Calculated properties

HSE06 ΔSCF on r2SCAN+rVV10 geometries predicts that a C atom (bonded to H and 2 C; one of 3 alike) of intact adsorbed pyridine on amorphous Al₂O₃ bearing 7.2 OH groups per square nanometer (adsorbed at a surface density of 0.90 × 10¹⁴ per cm²) (remark: not checked against measurements; one small patch, and a learned potential made the glass; the surface is metastable, as it has a lower form) has a ΔEB(C 1s) vs. C bonded to H and 2 C in pyridine gas, averaged over 3 such atoms of 0.25 eV.
r²SCAN predicts that Be_Al in InAl₃As₄ (P4̄3m, #215) (ordered alloy) has a Bader charge of the Be atom in charge state -1 of 1.58 e.
PBEsol on HSE06 geometries predicts that the Y_Hf-Mg_Hf complex in HfZrO₄ (Pc, #7) (polar orthorhombic phase, Hf and Zr in alternate (001) planes, charge 0, spin 1/2, about C1 symmetry, nucleus: Zr with 7 O at 2.06 to 2.27 Å, 2.1 Å from the atom with the most spin) (remark: a lower, rearranged state exists; the isotropic part is numerically unsure by about 3 MHz; the isotropic part lacks core polarization) has an isotropic hyperfine parameter a for zirconium-91 of 7.33 MHz.
r2SCAN with HSE06 band edges gives Se_O in ferroelectric LiNbO₃ (chemical potentials referenced to the elemental phases) (remark: not checked against measurements) a formation energy with the Fermi level at midgap of 4.86 eV and a preferred defect charge q with the electron chemical potential at mid-gap of 2 e.
r2SCAN on HSE06 geometries predicts that the B_Si-Al_Si complex in HfSiO₄ (I4₁/amd, #141) (charge -1, spin 1/2, about Cs symmetry, nucleus: O with 1 Al at 1.73 Å and 2 Hf at 2.04 to 2.15 Å, 2.77 Å from the atom with the most spin, mean of 2 alike) has a local spin population from Voronoi analysis of 0.028 electrons.
r2SCAN+rVV10 predicts that a Cl atom (bonded to Cl) of intact adsorbed Cl2 on clean In₀.₅Ga₀.₅As(110) surface (adsorbed at a surface density of 0.69 × 10¹⁴ per cm²) (remark: the alloy is an ordered stand-in; at best metastable, as a reacted form is lower) has a bond length d(Cl-Cl) of 2.32 Å and a height along the surface normal, measured from the adsorbate-free slab's topmost heavy atom of 2.4 Å.
harmonic transition-state theory on RPBE//rev-vdW-DF2 gives the reaction Ni(CH2CHCH2)2* → Ni(CH2CHCH2)(CH2CCH2)* + H* on Si-terminated NiSi2(111) precovered with 15.6 Si per nm² (1.15 nm² cell) (remark: the barrier may be too low, as DFT didn't follow the whole path; may be too fast, as any rise to the separated fragments isn't counted) a log10 kf(200 °C) in s⁻¹ of -1.6, a log10 kf(300 °C) in s⁻¹ of 1.2, a log10 kf(400 °C) in s⁻¹ of 3.2 and a log10 γ at 300 °C, γ = reaction probability per gas-surface collision of -12.8.
r2SCAN molecular dynamics gives the recoil ejection of InBr from the surface of reconstructed OH-terminated amorphous InGaZnO₄ after substitution of OH by Br at an areal density of 6.9 nm⁻² (E_recoil = 8.896 eV applied to InBr as a whole along the outward surface normal, 3 In-O and 2 In-Br surface bonds, In 1.83 Å below the topmost atom, 1.16 nm² cell, 0 K, single trajectory, desorbing fragment = kicked atoms and any ligands dragged along, minus those lost) (remark: a learned potential made the glass) a sphere-integrated spin magnetization of the escaping fragment at 20.04 fs of 0.00 μB, a sphere-integrated spin magnetization of the escaping fragment at 38.04 fs of 0.00 μB, a sphere-integrated spin magnetization of the escaping fragment at 59.04 fs of 0.00 μB, a sphere-integrated spin magnetization of the escaping fragment at 83.04 fs of 0.00 μB, a sphere-integrated spin magnetization of the escaping fragment at 116.04 fs of 0.00 μB and a sphere-integrated spin magnetization of the escaping fragment at 152.04 fs of 0.14 μB.
GGA-PBEsol gives the band of the bend of NH bonded to Mo and Si (mixed with the Mo-N stretch of N bonded to C and Mo; one mode per cell) at the reacting site after the step N-H* + Mo(NtBu)2(NMe2)2 → N-Mo(NtBu)2(NMe2)* + HNMe2 on β-Si3N4(0001) with 6.0 NH2 and 6.0 NH per nm² (1.5 nm² cell) (remark: such values missed their lab check in r2SCAN+rVV10; the product may have lower forms) a harmonic vibrational frequency of 1105 cm^-1.
DD-r2SCAN gives Ni_Mg in MgO (total spin moment of 0 μB in the +2 charge state and 1 μB in the +1 charge state) (remark: a lower electronic state was found; such barriers missed their lab check, and real ones can be far lower) a classical hole trapping barrier from configuration-coordinate potential energy curves, defect charge +1 before capture of 0.04 eV and an activation barrier for capture of a hole at charge +1, Marcus model of 0.04 eV.
r2SCAN+rVV10 predicts that an O atom (in a molecule with no bond to the surface; bonded to C; accepting 2 H bonds from O) of intact adsorbed HCHO on amorphous SiO2 with 4.1 OH per nm² (coverage 0.69 per nm²) (remark: one small patch, and a learned potential made the glass; the surface is metastable, as it has a lower form; at best metastable, as a reacted form is lower) has an O–C bond length of 1.21 Å, a shortest d(H···A) of the accepted O–H···A hydrogen bonds of 1.84 Å and a height along the surface normal, measured from the adsorbate-free slab's topmost heavy atom of -0.5 Å.
HSE predicts that diffusion of the interstitial H along the Σ19 (331)[1-10] symmetric tilt grain boundary in diamond-cubic Si (net charge -1 e) (remark: not checked against measurements; no finite-size charge correction; a filled level lies in the conduction band, so the defect's own charge may not be the cell's) has a migration energy barrier in the [116̄] direction of 1.03 eV and an excess migration barrier over bulk for the easiest direction of -0.24 eV.
PBEsol ΔSCF on r2SCAN+rVV10 geometries predicts that a Ti atom (in Br3Ti; bonded to 3 Br, and to 2 O of the surface) of the adsorbed product of the step O-H* + TiBr4 → O-TiBr3* + HBr on hydroxyl-covered anatase TiO₂(001) with a terminal OH density of 4.7 × 10¹⁴ cm⁻² (adsorbed at a surface density of 0.78 × 10¹⁴ per cm²) (remark: its lab check passed, but had no case like this; the real surface's full reconstruction is left out; the product may have lower forms; less sure for a transition metal in a compound) has a Ti 2p3/2 CLS relative to the substrate component of -0.43 eV.
r²SCAN predicts that an additional Cl atom in a-Ru₃₇Ta₃₇N₂₆ (in one cell, at the most stable site, with nearby atoms N 2.64, Ta 2.64, Ta 2.66, Ta 2.69, N 2.77, Ta 2.82, N 2.88, N 2.89, N 2.90, Ta 2.92, Ta 3.36 Å away) (remark: a learned potential made the glass) has a Bader charge on Cl of -0.71 e, an estimated partial volume per Cl atom of 4.4 Å3 and a Δr_max over all host atoms (found for N) of 0.28 Å.
RPBE//rev-vdW-DF2 predicts that CH₃OH adsorbed on the Mo(321) surface with 2.4 preadsorbed Cp ligands per nm² (lateral cell area: 1.67 nm²) (remark: the same calculation in rev-vdW-DF2 missed its lab check on clean surfaces; the layer has a lower arrangement that the search missed; the clean surface's cell may differ in width) has a ΔE_ads relative to the clean surface (positive = weaker adsorption) of 0.61 eV.
HSE06-D3(BJ)//r2SCAN+rVV10 gives the reaction SiH3(g) + H* → SiH4(g) (abstraction by a radical) at a surface C atom on C(111):H diamond (lateral cell area of 0.88 nm²) (remark: r2SCAN+rVV10 missed its lab check on barriers) an activation barrier from the adsorbed state of 0.63 eV, a relative energy of the transition state (zero = separated reactants) of 0.40 eV, a reverse activation energy from the adsorbed products of 0.12 eV and an energetic span of the reaction path, desorption included (largest rise from any state to a later one) of 0.70 eV.
r2SCAN on PBEsol geometries predicts that osmium replacing silver at the pure edge (1/2)⟨110⟩ dislocation in Ag (Fm3̄m, #225) (1/2⟨110⟩(111) slip system, dislocation line along ⟨112⟩, one defect every 9.9 Å along the dislocation) (remark: this method missed its lab check) has an Eb to the dislocation, positive if attractive of 0.00 eV.
HSE06 on r2SCAN geometries gives an extra Co atom in amorphous La2Hf2O7 (mean over cells' lowest sites) (remark: not checked against measurements; a learned potential made the glass) a (3+/2+) defect level above the top of the valence band of 1.41 eV, a (2+/1+) defect level above the top of the valence band of 3.51 eV and a (1+/0) defect level above the top of the valence band of 4.10 eV.
r2SCAN (VASP) predicts that substitutional O on the C site at the (3,1) single Shockley stacking fault on the (0001) plane in SiC (P6₃mc, #186) (4H polytype, Zhdanov notation read towards the Si face, charge state 0) has a V_rel (far from the fault) of 2.7 Å3.
harmonic transition-state theory on optB88-vdW//rev-vdW-DF2 gives the reaction Ti(N(CH3)2)4* → Ti(N(CH3)2)3* + N(CH3)2* on Si/Ti-terminated C54-TiSi2(131) (axes a < b < c) (remark: the same calculation in rev-vdW-DF2 missed its lab check on barriers; no saddle, as the path falls straight to the products) a log10 kf(200 °C) in s⁻¹ of 13.0, a log10 kf(300 °C) in s⁻¹ of 13.1, a log10 kf(400 °C) in s⁻¹ of 13.1, a log10 of the reverse rate coefficient in s⁻¹ per surface site at 300 °C, for unit coverages of the reacting species of -4.5 and a log10 γ at 300 °C, γ = reaction probability per gas-surface collision of 0.0.
r2SCAN+rVV10 predicts that the band of the S-H stretch of weakly hydrogen-bonded SH bonded to three Zn (one mode per cell) at the reacting site after the step S-H* + HfCl4 → S-HfCl3* + HCl on zinc-blende ZnS(110), with one H2S for each top Zn, a third of them split into SH and H (1.2 nm² cell) (remark: the product may have lower forms) has a harmonic vibrational frequency of 2355 cm^-1 and a harmonic frequency with H replaced by D of 1693 cm^-1.
RPBE//r2SCAN+rVV10 gives the etch step (*Ge)(*GeH)GeCl2 + Cl2(g) → (*GeH)GeCl3 + *GeCl (Cl2 breaking the Ge-Ge back bond; once the site has reacted with 1 HCl) on Ge(110) with one H on each top Ge atom (A = 1.36 nm² per surface cell) (remark: not checked against measurements) an energy of the product relative to the separated reactants of -3.12 eV.
r²SCAN predicts that an In atom (bonded to 6 O; 2.80 Å from the defect) at interstitial H (charge +1; as a hydroxyl; nearest metals Ga at 2.4 Å, In at 2.6 Å, In at 2.7 Å, In at 2.8 Å and In at 3.1 Å) in amorphous indium gallium oxide with an atomic In:Ga ratio of 3:1 (remark: not checked against measurements; a learned potential made the glass; without the cell's charged background, about 0.2 eV higher per unit of positive charge; with the core hole its sign may differ) has an In 1s XPS binding energy shift (initial-state approximation) referenced to the mean of all In sites in the defect-free film of -0.14 eV and an In 1s binding energy shift in the initial-state approximation, relative to the same atom without the defect of 0.03 eV.
G0W0@ωB97X-D3(BJ)//ωB97X-D3(BJ) predicts that gaseous AlCl2(OiPr) (name: dichloro(isopropoxo)aluminium) (remark: not checked against measurements) has a vertical ionization energy from occupied level 14 (counted from the HOMO, degenerate levels as one) of 16.7 eV, a vertical ionization energy from occupied level 15 (counted from the HOMO, degenerate levels as one) of 20.0 eV, a vertical ionization energy from occupied level 16 (counted from the HOMO, degenerate levels as one) of 22.8 eV, a vertical ionization energy from occupied level 17 (counted from the HOMO, degenerate levels as one) of 24.9 eV, a vertical ionization energy from occupied level 18 (counted from the HOMO, degenerate levels as one) of 25.2 eV and a vertical ionization energy from occupied level 19 (counted from the HOMO, degenerate levels as one) of 30.9 eV.